Within PBEsol, B2 CoFe in Pm-3m (-3% biaxial strain in the (001) plane) is found to have a density of 8.879 g/cm³, a mean distance to the nearest neighbour of 2.410 Å, a shortest distance from Fe to its first shell of neighbours of 2.410 Å, a longest distance from Fe to its first shell of neighbours of 2.410 Å and a strain normal to the (001) plane of 4.042 %. When unstrained CoFe (wairauite, Pm-3m) is measured, the density is 8.2 g/cm³.
ordered PbSn0.75Ge0.25 in P-43m was studied in r2SCAN, where its density equals 7.069 g/cm³, its mean distance to the nearest neighbour equals 2.837 Å, its lattice constant a equals 6.660 Å and its mean distance from the Pb site to its 4 nearest neighbours equals 2.885 Å.
Al2O4Zn in R3m was studied in PBE, where its density equals 4.316 g/cm³, its mean distance to the nearest neighbour equals 1.914 Å, its lattice constant a equals 3.082 Å, its lattice constant c equals 25.72 Å and its mean distance from the Al site to its first shell of neighbours equals 1.936 Å. When Al2O4Zn (spinel, Fd-3m) is measured, the density is 4.58 g/cm³.
Within rev-vdW-DF2, BP in P63/mmc is found to have a density of 2.174 g/cm³, a mean distance to the nearest neighbour of 1.855 Å, a lattice constant a of 3.212 Å, a lattice constant c of 7.143 Å and a mean distance from the P site to its 3 nearest neighbours of 1.855 Å. Experimentally, BP (sphalerite, F-43m) has a density of 2.9 g/cm³ (low-temperature form).
CrNbS4 in Cmmm (AFM, alternating (110) planes) was studied in PBEsol, where its density equals 4.412 g/cm³ and its mean distance to the nearest neighbour equals 2.338 Å.
Within PBE, CaO8PbPt3 in R3m is found to have a density of 8.575 g/cm³, a mean distance to the nearest neighbour of 2.099 Å, a lattice constant a of 6.351 Å, a lattice constant c of 15.97 Å and a mean distance from the Pb site to its 6 nearest neighbours of 2.497 Å.
Within PBEsol, Ni7Pd in C2/m is found to have a density of 9.779 g/cm³, a mean distance to the nearest neighbour of 2.450 Å, a lattice constant a of 8.645 Å, a lattice constant b of 4.999 Å, a lattice constant c of 4.315 Å and a β of the conventional cell of 109.6 °.
MoRuNi2 in Pmmm was studied in PBEsol, where its density equals 10.60 g/cm³, its mean distance to the nearest neighbour equals 2.524 Å, its lattice constant a equals 2.591 Å, its lattice constant b equals 3.740 Å, its lattice constant c equals 5.084 Å and its mean distance from the Ru site to its 12 nearest neighbours equals 2.587 Å.
Cl2FLi3 in I4/mmm was studied in PBEsol, where its density equals 2.161 g/cm³, its mean distance to the nearest neighbour equals 2.110 Å, its lattice constant a equals 3.425 Å, its lattice constant c equals 14.51 Å and its mean distance from the Li site to its first shell of neighbours equals 2.266 Å.
Within r2SCAN, SnTe2 in Pa-3 is found to have a density of 5.649 g/cm³, a mean distance to the nearest neighbour of 2.920 Å, a lattice constant a of 7.604 Å and a mean distance from the Sn site to its 6 nearest neighbours of 3.207 Å.
GdCuSb in P63/mmc was studied in PBE, where its density equals 8.342 g/cm³, its mean distance to the nearest neighbour equals 2.775 Å, its lattice constant a equals 4.389 Å, its lattice constant c equals 8.174 Å and its mean distance from the Sb site to its 3 nearest neighbours equals 2.534 Å.
Within r2SCAN, α-CsSnI3 in Pm-3m (+2% uniaxial strain along [001]) is found to have a density of 4.248 g/cm³, a mean distance to the nearest neighbour of 3.387 Å, a shortest distance from Sn to its first shell of neighbours of 3.115 Å, a longest distance from Sn to its first shell of neighbours of 3.184 Å and a mean transverse strain of -0.216 %.
BiLa2O6Ru in R3 (at 2.5 GPa) was studied in PBE, where its density equals 7.795 g/cm³, its mean distance to the nearest neighbour equals 2.156 Å, its shortest distance from La to its first shell of neighbours equals 2.385 Å and its longest distance from La to its first shell of neighbours equals 2.579 Å.
IrPdSi2 in Pmc21 was studied in LDA, where its density equals 10.38 g/cm³, its mean distance to the nearest neighbour equals 2.402 Å, its lattice constant a equals 3.470 Å, its lattice constant b equals 6.035 Å, its lattice constant c equals 5.423 Å and its mean distance from the Ir site to its 10 nearest neighbours equals 2.613 Å.
Within PBE, rock-salt MgS in Fm-3m (+1.5% biaxial strain parallel to (001)) is found to have a density of 2.572 g/cm³, a mean distance to the nearest neighbour of 2.589 Å, a shortest distance from S to its first shell of neighbours of 2.589 Å, a longest distance from S to its first shell of neighbours of 2.651 Å and a strain normal to the (001) plane of -0.867 %. Measurements on unstrained MgS (Fm-3m) find a density of 2.68 g/cm³ (pycnometry).
Within PBE, Ag2AlGaSe4 in Ama2 is found to have a density of 5.043 g/cm³, a mean distance to the nearest neighbour of 2.457 Å, a lattice constant a of 8.398 Å, a lattice constant b of 8.497 Å and a lattice constant c of 11.60 Å.